With PBE0-D3(BJ), we obtain for gaseous NiCl an interatomic distance between the central nickel atom and the chlorine atom of the ligand of 2.056 Å, an intrinsic atomic orbital charge on the central Ni of 0.58 e and a QTAIM charge on the central Ni of 0.56 e.
With ωB97X-D3(BJ), we obtain for the gas-phase protolysis Ni(tmeda)Cl2 + HI → Ni(tmeda)ClI + HCl (tmeda: tetramethylethylenediamine) a bond length r(Ni–Cl) (reactant 1, reacting bond) of 2.21 Å, a Mayer's bond order for the reacting nickel-chlorine bond in the first-listed reactant of 0.83, a Hirshfeld charge q_Ni in reactant 1 of 0.28 e, a reacting H-I bond distance in reactant 2 of 1.61 Å and a H–I Mayer bond order in the second reactant (reacting bond) of 0.99.
With ωB97X-D3(BJ), we obtain for gaseous NiCl2(cod) (name: dichloro(1,5-cyclooctadiene)nickel) a central atom–ligand distance d(Ni–Cl) of 2.186 Å, a shortest central atom–ligand distance d(Ni–C) of 2.360 Å, a maximum Ni–C distance (central atom to ligand) of 2.420 Å, a Cl–Ni–Cl interatomic angle of 135 degrees and a Cl-Ni-cod angle of 112 degrees.
Calculations on the gas-phase reaction Ni(tmeda)Cl2 + Si2H6 → NiH(tmeda)Cl + SiH3SiH2Cl (tmeda: tetramethylethylenediamine) with ωB97X-D3(BJ) yield a bond length r(Ni–Cl) (reactant 1, reacting bond) of 2.21 Å, a Mayer's bond order for the reacting nickel-chlorine bond in the first-listed reactant of 0.83, a Hirshfeld charge q_Ni in reactant 1 of 0.28 e, a reacting Si-H bond distance in reactant 2 of 1.49 Å, a Si–H Mayer bond order in the second reactant (reacting bond) of 0.95 and a reaction-site Si charge in the second reactant from Hirshfeld population analysis of 0.2 e.
With ωB97X-D3(BJ), we obtain for gaseous NiClBr⁻ (doublet, anion of: bromochloronickel) a Ni-Cl internuclear distance of 2.159 Å, a Ni-Br internuclear distance of 2.292 Å and a θ(Br–Ni–Cl) of 179 degrees.
With ωB97X-D3(BJ), we obtain for the product complex of the gas-phase ligand exchange Ni(tmeda)Cl2 + AlH3 → NiH(tmeda)Cl + AlH2Cl (triplet; tmeda: tetramethylethylenediamine) a Ni–Cl distance (bond broken in the reaction) of 4.11 Å, a MBO of the Ni–Cl bond that breaks in the reaction of 0.00, an Al–H distance (bond broken in the reaction) of 1.70 Å, a MBO of the Al–H bond that breaks in the reaction of 0.56, a Ni–H distance (bond formed in the reaction) of 1.74 Å and a bond order (Mayer) of the Ni–H bond formed on going from reactants to products of 0.39.
With ωB97X-D3(BJ), we obtain for the gas-phase insertion pathway from NiCl2 + SiH2 to Ni(SiH2Cl)Cl a bond length r(Ni–Cl) (reactant 1, reacting bond) of 2.07 Å, a Mayer's bond order for the reacting nickel-chlorine bond in the first-listed reactant of 1.15 and a Hirshfeld charge q_Ni in reactant 1 of 0.41 e.
Calculations on the transition state of the gas-phase abstraction Ni(tmeda)Cl2 + CH3 → Ni(tmeda)Cl + CH3Cl (doublet path; tmeda: tetramethylethylenediamine) with ωB97X-D3(BJ) (remark: spin-contaminated) yield a r(Ni–Cl) for the bond being broken of 2.25 Å, a Mayer bond order of the scissile nickel–chlorine bond of 0.54, a d(C–Cl) of the forming bond of 2.07 Å and a Mayer bond order (MBO) of the C–Cl bond being formed of 0.58.
Calculations on gaseous NiCl2(OH2) with PBE0-D3(BJ) yield an interatomic distance between the central nickel atom and the chlorine atom of the ligand of 2.115 Å, an interatomic distance between the central nickel atom and the oxygen atom of the ligand of 2.021 Å, an intrinsic atomic orbital charge on the central Ni of 1.18 e and a QTAIM charge on the central Ni of 1.14 e.
Calculations on gaseous NiCl2 with PBE0-D3(BJ) yield an interatomic distance between the central nickel atom and the chlorine atom of the ligand of 2.054 Å, an intrinsic atomic orbital charge on the central Ni of 1.11 e and a QTAIM charge on the central Ni of 1.05 e.
With ωB97X-D3(BJ), we obtain for the transition state of the gas-phase ligand exchange Ni(tmeda)Cl2 + Si2H6 → NiH(tmeda)Cl + SiH3SiH2Cl (triplet path; tmeda: tetramethylethylenediamine) a r(Ni–Cl) for the bond being broken of 2.44 Å, a Mayer bond order of the scissile nickel–chlorine bond of 0.40, a r(Si–H) for the bond being broken of 1.67 Å, a Mayer bond order of the scissile silicon–hydrogen bond of 0.49, a d(Ni–H) of the forming bond of 1.67 Å and a Mayer bond order (MBO) of the Ni–H bond being formed of 0.41.
With ωB97X-D3(BJ), we obtain for the gas-phase protolysis Ni(acac)2 + HCl → Ni(acac)Cl + Hacac (Hacac: acetylacetone (enol), acac: acetylacetonate) a Ni-Cl bond length in the first product (bond formed by the reaction) of 2.12 Å, a Mayer bond index for the Ni-Cl bond formed in the first product of 1.01, a Hirshfeld partial charge on the Ni atom of the first product of 0.41 e, a length of the newly formed H–O bond in the second product of 1.01 Å and a H-O Mayer BO (bond formed, product 2) of 0.86.
With ωB97X-D3(BJ), we obtain for the pre-abstraction complex for NiCl2 + H → NiCl + HCl (gas phase) (spin-1/2 state) a Ni–Cl distance (bond broken in the reaction) of 2.06 Å, a MBO of the Ni–Cl bond that breaks in the reaction of 1.06, a H–Cl distance (bond formed in the reaction) of 2.48 Å and a bond order (Mayer) of the H–Cl bond formed on going from reactants to products of 0.08.
With ωB97X-V, we obtain for the reactant complex of the gas-phase silylation Ni(tmeda)Cl2 + Si2H6 → Ni(tmeda)(SiH3)Cl + SiH3Cl (triplet; tmeda: tetramethylethylenediamine) a Ni–Cl distance (bond broken in the reaction) of 2.26 Å, a MBO of the Ni–Cl bond that breaks in the reaction of 0.76, a bond length d_Si–Si of the cleaving bond of 2.35 Å, a Mayer bond index of the scissile Si–Si bond of 0.93, a Ni–Si distance (bond formed in the reaction) of 3.27 Å and a bond order (Mayer) of the Ni–Si bond formed on going from reactants to products of 0.08.
With ωB97X-D3(BJ), we obtain for gaseous NiCl2(NMe3) (name: dichloro(trimethylamine)nickel) a central atom–ligand distance d(Ni–Cl) of 2.143 Å, a Ni-N internuclear distance of 2.043 Å, a Cl–Ni–Cl interatomic angle of 145 degrees, a Cl-Ni-N bond angle (min.) of 104 degrees and a widest angle at nickel between Ni–Cl and Ni–N bonds of 105 degrees.
With ωB97X-D3(BJ), we obtain for gaseous NiCl2(AsH3) (name: (arsine)dichloronickel) a central atom–ligand distance d(Ni–Cl) of 2.122 Å, a Ni-As internuclear distance of 2.414 Å, an As-Ni-Cl bond angle (min.) of 97 degrees, a widest angle at nickel between Ni–As and Ni–Cl bonds of 102 degrees and a Cl–Ni–Cl interatomic angle of 161 degrees.
Calculations on the gas-phase insertion Ni(tmeda)Cl2 + SiH2 → Ni(SiH2Cl)(tmeda)Cl (tmeda: tetramethylethylenediamine) with ωB97X-D3(BJ) yield a distance in the product between the formerly bonded Ni and Cl atoms of 3.73 Å, a Ni–Cl Mayer bond order in the product (broken bond) of 0.03, a d(Ni–Si) of the new bond in the product of 2.22 Å, a product Mayer bond order for the newly created Ni–Si bond of 0.96, a d(Si–Cl) of the new bond in the product of 2.15 Å and a product Mayer bond order for the newly created Si–Cl bond of 0.88.